Calculated properties

We ran r²SCAN on VRuRh6 (P4/mmm) and found that its imaginary part of the dielectric constant due to interband transitions at 0.5 eV is 157, its imaginary part of the dielectric constant due to interband transitions at 0.75 eV is 134, its imaginary part of the dielectric constant due to interband transitions at 1 eV is 90, its imaginary part of the dielectric constant due to interband transitions at 1.25 eV is 67, its imaginary part of the dielectric constant due to interband transitions at 1.5 eV is 63 and its imaginary part of the dielectric constant due to interband transitions at 2 eV is 48. We ran r²SCAN on CoRuZnGa (I-4m2) and found that its imaginary part of the dielectric constant due to interband transitions at 0.5 eV is 41, its imaginary part of the dielectric constant due to interband transitions at 0.75 eV is 35, its imaginary part of the dielectric constant due to interband transitions at 1 eV is 35, its imaginary part of the dielectric constant due to interband transitions at 1.25 eV is 32, its imaginary part of the dielectric constant due to interband transitions at 1.5 eV is 27 and its imaginary part of the dielectric constant due to interband transitions at 2 eV is 18. When YRh$_{2}$P (Cmcm) is calculated with r²SCAN, the imaginary part of the dielectric constant due to interband transitions at 0.5 eV is 41, the imaginary part of the dielectric constant due to interband transitions at 0.75 eV is 38, the imaginary part of the dielectric constant due to interband transitions at 1 eV is 35, the imaginary part of the dielectric constant due to interband transitions at 1.25 eV is 25, the imaginary part of the dielectric constant due to interband transitions at 1.5 eV is 27 and the imaginary part of the dielectric constant due to interband transitions at 2 eV is 19. When La$_{8}$P$_{3}$NTe$_{4}$ (R$\bar{3}$m) is calculated with r²SCAN+rVV10, the imaginary part of the dielectric constant due to interband transitions at 3 eV is 5.5 and the imaginary part of the dielectric constant due to interband transitions at 5 eV is 9.0. When ReN$_{2}$ (P2$_{1}$/c) is calculated with r²SCAN, the imaginary part of the dielectric constant due to interband transitions at 3 eV is 16 and the imaginary part of the dielectric constant due to interband transitions at 5 eV is 14. We ran r²SCAN on NbWMo3 (C2/m) and found that its imaginary part of the dielectric constant due to interband transitions at 0.5 eV is 41, its imaginary part of the dielectric constant due to interband transitions at 0.75 eV is 26, its imaginary part of the dielectric constant due to interband transitions at 1 eV is 31, its imaginary part of the dielectric constant due to interband transitions at 1.25 eV is 33, its imaginary part of the dielectric constant due to interband transitions at 1.5 eV is 32 and its imaginary part of the dielectric constant due to interband transitions at 2 eV is 27. When Ba3Pd4Zn4 (I-43m) is calculated with r²SCAN, the imaginary part of the dielectric constant due to interband transitions at 3 eV is 10 and the imaginary part of the dielectric constant due to interband transitions at 5 eV is 4.5. When Li$_{2}$Sr$_{2}$Ge$_{3}$ (Cmcm) is calculated with r²SCAN, the imaginary part of the dielectric constant due to interband transitions at 0.5 eV is 34, the imaginary part of the dielectric constant due to interband transitions at 0.75 eV is 18, the imaginary part of the dielectric constant due to interband transitions at 1 eV is 8.3, the imaginary part of the dielectric constant due to interband transitions at 1.25 eV is 6.3, the imaginary part of the dielectric constant due to interband transitions at 1.5 eV is 5.9 and the imaginary part of the dielectric constant due to interband transitions at 2 eV is 6.9. When NbIn (I4/mmm) is calculated with r²SCAN, the imaginary part of the dielectric constant due to interband transitions at 3 eV is 23 and the imaginary part of the dielectric constant due to interband transitions at 5 eV is 10. When CaAcRhZn (Amm2) is calculated with r²SCAN, the imaginary part of the dielectric constant due to interband transitions at 3 eV is 11 and the imaginary part of the dielectric constant due to interband transitions at 5 eV is 4.2. When La$_{2}$MgP$_{2}$ (P4/mbm) is calculated with r²SCAN, the imaginary part of the dielectric constant due to interband transitions at 0.5 eV is 12, the imaginary part of the dielectric constant due to interband transitions at 0.75 eV is 6.5, the imaginary part of the dielectric constant due to interband transitions at 1 eV is 4.4, the imaginary part of the dielectric constant due to interband transitions at 1.25 eV is 6.6, the imaginary part of the dielectric constant due to interband transitions at 1.5 eV is 13 and the imaginary part of the dielectric constant due to interband transitions at 2 eV is 18. When Mg$_{14}$CuGa (P$\bar{6}$m2) is calculated with r²SCAN, the imaginary part of the dielectric constant due to interband transitions at 3 eV is 3.7 and the imaginary part of the dielectric constant due to interband transitions at 5 eV is 0.78. When ZrPt$_{3}$Al$_{2}$ (P6$_{3}$/mmc) is calculated with r²SCAN, the imaginary part of the dielectric constant due to interband transitions at 0.5 eV is 15, the imaginary part of the dielectric constant due to interband transitions at 0.75 eV is 42, the imaginary part of the dielectric constant due to interband transitions at 1 eV is 32, the imaginary part of the dielectric constant due to interband transitions at 1.25 eV is 25, the imaginary part of the dielectric constant due to interband transitions at 1.5 eV is 18 and the imaginary part of the dielectric constant due to interband transitions at 2 eV is 13. When MgIn (I4$_{1}$/amd) is calculated with r²SCAN, the imaginary part of the dielectric constant due to interband transitions at 0.5 eV is 68, the imaginary part of the dielectric constant due to interband transitions at 0.75 eV is 86, the imaginary part of the dielectric constant due to interband transitions at 1 eV is 51, the imaginary part of the dielectric constant due to interband transitions at 1.25 eV is 41, the imaginary part of the dielectric constant due to interband transitions at 1.5 eV is 28 and the imaginary part of the dielectric constant due to interband transitions at 2 eV is 24. When ScNi$_{6}$As$_{4}$ (P$\bar{6}$m2) is calculated with r²SCAN, the imaginary part of the dielectric constant due to interband transitions at 0.5 eV is 82, the imaginary part of the dielectric constant due to interband transitions at 0.75 eV is 52, the imaginary part of the dielectric constant due to interband transitions at 1 eV is 34, the imaginary part of the dielectric constant due to interband transitions at 1.25 eV is 21, the imaginary part of the dielectric constant due to interband transitions at 1.5 eV is 17 and the imaginary part of the dielectric constant due to interband transitions at 2 eV is 15. When Ni4GeSi3 (Pm) is calculated with r²SCAN, the imaginary part of the dielectric constant due to interband transitions at 3 eV is 13 and the imaginary part of the dielectric constant due to interband transitions at 5 eV is 15. We ran r²SCAN+rVV10 on Ag$_{3}$SnTe$_{3}$ (R$\bar{3}$) and found that its imaginary part of the dielectric constant due to interband transitions at 3 eV is 16 and its imaginary part of the dielectric constant due to interband transitions at 5 eV is 6.2. When VMo$_{2}$Si (Ama2) is calculated with r²SCAN, the imaginary part of the dielectric constant due to interband transitions at 3 eV is 27 and the imaginary part of the dielectric constant due to interband transitions at 5 eV is 10. We ran r²SCAN on CaRh$_{4}$In$_{6}$ (I$\bar{4}$2m) and found that its imaginary part of the dielectric constant due to interband transitions at 3 eV is 9.7 and its imaginary part of the dielectric constant due to interband transitions at 5 eV is 6.6. We ran r²SCAN on Ta$_{5}$Nb$_{6}$Pt (Immm) and found that its imaginary part of the dielectric constant due to interband transitions at 0.5 eV is 93, its imaginary part of the dielectric constant due to interband transitions at 0.75 eV is 64, its imaginary part of the dielectric constant due to interband transitions at 1 eV is 48, its imaginary part of the dielectric constant due to interband transitions at 1.25 eV is 39, its imaginary part of the dielectric constant due to interband transitions at 1.5 eV is 30 and its imaginary part of the dielectric constant due to interband transitions at 2 eV is 22. When AgPdTe$_{2}$ (Pmma) is calculated with r²SCAN, the imaginary part of the dielectric constant due to interband transitions at 0.5 eV is 73, the imaginary part of the dielectric constant due to interband transitions at 0.75 eV is 55, the imaginary part of the dielectric constant due to interband transitions at 1 eV is 44, the imaginary part of the dielectric constant due to interband transitions at 1.25 eV is 28, the imaginary part of the dielectric constant due to interband transitions at 1.5 eV is 20 and the imaginary part of the dielectric constant due to interband transitions at 2 eV is 12. We ran r²SCAN on LaYSc$_{6}$ (P$\bar{6}$m2) and found that its imaginary part of the dielectric constant due to interband transitions at 0.5 eV is 47, its imaginary part of the dielectric constant due to interband transitions at 0.75 eV is 36, its imaginary part of the dielectric constant due to interband transitions at 1 eV is 38, its imaginary part of the dielectric constant due to interband transitions at 1.25 eV is 26, its imaginary part of the dielectric constant due to interband transitions at 1.5 eV is 20 and its imaginary part of the dielectric constant due to interband transitions at 2 eV is 21. When PrSi$_{2}$ (I4$_{1}$/amd) is calculated with r²SCAN, the imaginary part of the dielectric constant due to interband transitions at 0.5 eV is 71, the imaginary part of the dielectric constant due to interband transitions at 0.75 eV is 43, the imaginary part of the dielectric constant due to interband transitions at 1 eV is 32, the imaginary part of the dielectric constant due to interband transitions at 1.25 eV is 25, the imaginary part of the dielectric constant due to interband transitions at 1.5 eV is 25 and the imaginary part of the dielectric constant due to interband transitions at 2 eV is 20. We ran r²SCAN on SmIrIn2 (Cmcm) and found that its imaginary part of the dielectric constant due to interband transitions at 3 eV is 17 and its imaginary part of the dielectric constant due to interband transitions at 5 eV is 8.4.